DFT results

Co2 Ga1 Sn3 (Fmm2)
functional: GGA-PBEsol
density of states within about 0.4 eV of the Fermi level: 0.694 states/eV per atom

Sc2IrAg (P4/mmm), Pt substituting for Ag, 1 in 8
functional: r²SCAN
density of states within about 0.4 eV of the Fermi level: 0.544 states/eV per atom

Ag3 Ni1 Pd2 Sn2 (Pm), Pd-site Pt (Pt_Pd) (site 2 of 2), 1-in-8 replacement
functional: HSE
density of states within about 0.4 eV of the Fermi level: 0.337 states/eV per atom

C2 Hf4 N3 Nb1 (C2/m)
functional: optB88-vdW
density of states within about 0.4 eV of the Fermi level: 0.287 states/eV per atom

Ge6 Mo2 Ti1 (C222)
functional: optB86b-vdW
density of states within about 0.4 eV of the Fermi level: 0.411 states/eV per atom

Au1 H1 Te1 (P1̄), neutral missing Te atom (v_Te), calculated in a cell of 36 atoms
functional: rVV10
density of states within about 0.4 eV of the Fermi level: 0.151 states/eV per atom

In1 Pd2 Sb1 (P2₁/c)
functional: GGA-PBEsol
density of states within about 0.4 eV of the Fermi level: 0.292 states/eV per atom

Ag1 La4 Mg3 (P4/mmm), Ag-site Pd (Pd_Ag), 1-in-4 replacement
functional: HSE
density of states within about 0.4 eV of the Fermi level: 0.785 states/eV per atom

Sc3PdAl3Si2 (P31m)
functional: HSEsol
density of states within about 0.4 eV of the Fermi level: 0.323 states/eV per atom

Al3 Co2 Si1 (Fd3̄m), Co-site Fe (Fe_Co), 1-in-8 replacement
functional: HSE
density of states within about 0.4 eV of the Fermi level: 0.201 states/eV per atom

Ag1 Fe11 Ge4 (P4̄3m)
functional: r²SCAN
density of states within about 0.4 eV of the Fermi level: 0.642 states/eV per atom
spin polarisation near the Fermi level: -43.17 %
largest spin moment on one atom: 2.815 μB

La1 N1 Ni1 Si1 (P4/nmm), neutral missing Ni atom (v_Ni), calculated in a cell of 32 atoms
functional: r2SCAN+rVV10
density of states within about 0.4 eV of the Fermi level: 0.405 states/eV per atom

CsCl-type CoGa, Co-site As (As_Co), 1-in-16 replacement
functional: GGA-PBEsol
density of states within about 0.4 eV of the Fermi level: 0.600 states/eV per atom
spin polarisation near the Fermi level: 4.79 %
net spin moment of the cell: 2.498 μB
largest spin moment on one atom: 0.246 μB

Al8 Mo2 Ti1 (Cm), neutral missing Mo atom (v_Mo) (next to 11 Al and 1 Ti), calculated in a cell of 33 atoms
functional: r²SCAN
density of states within about 0.4 eV of the Fermi level: 0.392 states/eV per atom

O5 Ru2 (C2/c), O-site C (C_O) (site 3 of 3), 1-in-20 replacement
functional: LDA
density of states within about 0.4 eV of the Fermi level: 0.594 states/eV per atom

MnCu₂Al Heusler alloy
functional: r²SCAN
density of states within about 0.4 eV of the Fermi level: 0.333 states/eV per atom
spin polarisation near the Fermi level: -8.57 %
largest spin moment on one atom: 3.730 μB
observed: ordered moment = 4 μB (Heusler, for Mn)

Al1 S2 Sn1 (R3̄m), neutral missing Al atom (v_Al), calculated in a cell of 28 atoms
functional: HLE17
remark: doubtful: the average over energy may be far from the value at the Fermi level itself, and can even change the other way
density of states within about 0.4 eV of the Fermi level: 0.056 states/eV per atom

tistarite (Ti₂O₃), Ti-site Hf (Hf_Ti), 1-in-16 replacement
functional: r2SCAN+SOC
remark: doubtful: the average over energy may be far from the value at the Fermi level itself, and can even change the other way
density of states within about 0.4 eV of the Fermi level: 0.546 states/eV per atom

Hf3Si2 (P4/mbm), Au substituting for Si, 1 in 12
functional: vdW-DF2
density of states within about 0.4 eV of the Fermi level: 0.745 states/eV per atom

Ca1 Sb4 V3 (Fmmm), Sb-site Sn (Sn_Sb) (6-fold site), 1-in-16 replacement
functional: optPBE-vdW
density of states within about 0.4 eV of the Fermi level: 0.774 states/eV per atom

Ba1 Cu2 Pt3 (P6/mmm), neutral missing Cu atom (v_Cu), calculated in a cell of 36 atoms
functional: vdW-DF2
density of states within about 0.4 eV of the Fermi level: 0.528 states/eV per atom

In1 La3 O3 (C2/m), neutral interstitial C (Cᵢ), calculated in a cell of 28 atoms
functional: rev-vdW-DF2
remark: doubtful
density of states within about 0.4 eV of the Fermi level: 0.297 states/eV per atom

Ag4 Au5 (I4/mmm), Au-site Hg (Hg_Au) (next to 4 Ag and 8 Au), 1-in-15 replacement
functional: r²SCAN
density of states within about 0.4 eV of the Fermi level: 0.294 states/eV per atom

Sc3Pt7Si4 (P-1), Nb substituting for Sc (16-fold site), 1 in 6
functional: r²SCAN
density of states within about 0.4 eV of the Fermi level: 0.458 states/eV per atom

Sc2Hf3NbN6 (C2/m), S substituting for N (site 1 of 2), 1 in 18
functional: HSE
density of states within about 0.4 eV of the Fermi level: 0.189 states/eV per atom

YAg8Al4 (C2/m), Pb substituting for Ag (12-fold site), 1 in 16
functional: GGA-PBEsol
density of states within about 0.4 eV of the Fermi level: 0.319 states/eV per atom

As2 Ga1 In1 (Amm2)
functional: optPBE-vdW
density of states within about 0.4 eV of the Fermi level: 0.338 states/eV per atom

H3 Np1 (P3̄m1)
functional: HSE
density of states within about 0.4 eV of the Fermi level: 0.184 states/eV per atom
largest spin moment on one atom: 2.801 μB

Au1 In1 Mg2 (P4/mmm), neutral interstitial B (Bᵢ), calculated in a cell of 32 atoms
functional: GGA-PBEsol
density of states within about 0.4 eV of the Fermi level: 0.341 states/eV per atom

Ta3Ni2 (I4/mmm), neutral Ta vacancy (13-fold site), 25-atom cell
functional: HSE
density of states within about 0.4 eV of the Fermi level: 0.591 states/eV per atom

Mn2 Mo1 V12 W1 (I4/mmm)
functional: rMS-RPBEl
density of states within about 0.4 eV of the Fermi level: 1.227 states/eV per atom

In6 Pd6 Sr1 (C2/m)
functional: vdW-DF2
density of states within about 0.4 eV of the Fermi level: 0.496 states/eV per atom